DFT results

Crystal  Symmetry  Case  Theory  Remark  Substitutional energy [eV]
YPd$_5$Al$_2$  Fmmm  gallium at the aluminum position (Ga$_{Al}$), 1-in-8 replacement  N12  doubtful: it includes the strain energy of another functional's geometry  0.4
NbIr  P4/mmm  Bi substituting for Nb, 1 in 16  PBEsol  -  2.1
ordered Sn$_{0.125}$Ge$_{0.4375}$Si$_{0.4375}$  Pm  aluminum at the tin position (Al$_{Sn}$) (next to 3 Ge and 1 Si), 1-in-4 replacement  PET-OMAD-S (machine-learned potential)  -  0.0
NbMo7  P4/mmm  V substituting for Mo (site 1 of 4), 1 in 28  r2SCAN  -  -0.4
rhombohedral BaTiO$_3$  -  lead at the titanium position (Pb$_{Ti}$), 1-in-7 replacement  rMS-RPBEl  doubtful: it includes the strain energy of another functional's geometry  7.6
InGaZnO4  R3m  Sc substituting for Zn, 1 in 4  HSE06  doubtful: it includes the strain energy of another functional's geometry  -3.6
Cd$_7$STe$_6$  R3m  gallium at the cadmium position (Ga$_{Cd}$) (site 5 of 7), 1-in-21 replacement  r2SCAN+D3(BJ)-ATM  doubtful  1.0
β-MoB$_2$  -  gallium at the molybdenum position (Ga$_{Mo}$), 1-in-8 replacement  PBEsol  -  3.3
Mg$_3$Si$_2$  P4/mbm  aluminum at the silicon position (Al$_{Si}$), 1-in-16 replacement  PBEsol  -  0.5
Pt2In3  P-3m1  Au substituting for Pt, 1 in 18  PBEsol  -  0.8
ordered Sc$_{0.5}$Ga$_{0.25}$Al$_{0.25}$N  P2/m  indium at the aluminum position (In$_{Al}$), 1-in-4 replacement  r2SCAN  -  3.3
SrSnO$_3$  Imma  rubidium at the strontium position (Rb$_{Sr}$), 1-in-6 replacement  SG4  -  4.9
YCuSnS3  Ama2  Mg substituting for Cu, 1 in 6  SevenNet-l3i5 (machine-learned potential)  -  -1.3
Ti$_3$Ta$_3$V$_2$C$_4$  P3m1  molybdenum at the tantalum position (Mo$_{Ta}$) (site 2 of 3), 1-in-12 replacement  r2SCAN+rVV10  doubtful: it includes the strain energy of another functional's geometry  1.3
CaAl$_2$SiO$_6$  Cc  zinc at the aluminum position (Zn$_{Al}$) (4-fold site), 1-in-8 replacement  r2SCAN  -  6.6
InGaSe2  R3m  Al substituting for Ga (site 1 of 2), 1 in 8  PBEsol+D3(BJ)  doubtful: it includes the strain energy of another functional's geometry  -0.2
GeBi$_2$Sb$_2$Te$_7$  P$\bar{3}$m1  chlorine at the tellurium position (Cl$_{Te}$) (next to 3 Sb), 1-in-21 replacement  PET-OMAD-S (machine-learned potential)  doubtful: it includes the strain energy of another functional's geometry  -0.5
PdAuAgIn  I-4m2  Pt substituting for Pd, 1 in 8  MACE-MPA-0 (machine-learned potential)  -  0.2
Cu$_2$ZnSiO$_4$  C2/m  sulfur at the oxygen position (S$_{O}$) (4-fold site), 1-in-16 replacement  SevenNet-0 (machine-learned potential)  -  3.4
AgCu$_8$In$_3$  P3m1  tin at the indium position (Sn$_{In}$) (next to 3 Ag, 12 Cu and 1 In), 1-in-9 replacement  HSE06  doubtful: it includes the strain energy of another functional's geometry  0.1
6R-TaS$_2$  R3m  antimony at the sulfur position (Sb$_{S}$) (site 1 of 4), 1-in-16 replacement  vdW-DF2  doubtful: it includes the strain energy of another functional's geometry  2.8
BaNi2Cu3  Cmcm  Mn substituting for Ni, 1 in 8  HSE06  doubtful: it includes the strain energy of another functional's geometry  -1.7
VW$_3$Cr$_4$  P4/mmm  titanium at the vanadium position (Ti$_{V}$), 1-in-4 replacement  MACE-MPA-0 (machine-learned potential)  -  0.2
Mn$_2$CoAl  F$\bar{4}$3m  sodium at the manganese position (Na$_{Mn}$) (next to 4 Co and 4 Mn), 1-in-16 replacement  PET-OMat-S (machine-learned potential)  -  3.7
C15 TiCo2  Fd-3m  Pt substituting for Co, 1 in 16  r2SCAN  -  -0.7
Sr$_2$ZnTe$_2$F$_2$  P$\bar{4}$m2  indium at the zinc position (In$_{Zn}$), 1-in-4 replacement  HSE06  doubtful: it includes the strain energy of another functional's geometry  1.4
V5S8  C2/m  Mg substituting for V (site 1 of 3), 1 in 10  PBEsol  -  0.1
Cu2CdSnTe4  I-42m  Ca substituting for Cd, 1 in 4  r2SCAN+SOC  doubtful: it includes the strain energy of another functional's geometry  -1.8
Sr$_3$Cu$_2$Zn$_2$As$_4$  P$\bar{3}$m1  nickel at the copper position (Ni$_{Cu}$), 1-in-6 replacement  r2SCAN  -  0.2
Zr$_3$O  P6$_3$22  fluorine at the oxygen position (F$_{O}$), 1-in-6 replacement  PBEsol  -  2.1
Ti$_2$Sn  P6$_3$/mmc  lithium at the tin position (Li$_{Sn}$), 1-in-12 replacement  PET-OMat-S (machine-learned potential)  -  1.9
MgCd2Te3  P3m1  Sb substituting for Te (site 5 of 6), 1 in 18  PBEsol  -  2.1